## NaNbO3 (space group Pna21)
r2SCAN results
density: 4.60 g/cm3
energy relative to the most stable decomposition products: -48 meV/atom
cohesive energy per atom: 5.95 eV/atom
expt.: NaNbO3 (orthorhombic, Pbcm): density = 4.55 g/cm³

## Ca2GeO4 (space group Imma)
DD-RSH-CAM results
calculated band gap energy E_g from DD-RSH-CAM: 6.78 eV

## La5NiAu2 (space group Pbam)
r2SCAN+rVV10 results
density: 8.27 g/cm3
energy relative to the most stable decomposition products: 19 meV/atom
cohesive energy per atom: 4.71 eV/atom
electronic density of states at the Fermi level N(E_F): 1.15 per eV per atom

## V6OsSi (space group Pm-3)
r2SCAN results
volume per atom: 13.1 Å3/atom

## Ca3GaN3 (space group P63/m)
an optimally tuned hybrid (PBE-based) results
tuned short-range Fock exchange fraction α: 16.2 %
second central moment of the Wannier function used in the tuning procedure: 1.89 Å²

## Sc4NiTe (space group Pnma)
r2SCAN+rVV10 results
shear elastic modulus: 37 GPa
Young's modulus: 95 GPa

## SrTa2O6 (space group Pnma)
HSE06 results
calculated minimum direct band gap: 4.82 eV
density: 7.63 g/cm3
energy relative to the most stable decomposition products: -28 meV/atom
expt.: band gap = 4.4 eV (orthorhombic)

## Fe7Co (space group Im-3m)
r2SCAN results
mean E_vac for a set of vacancies: 1.92 eV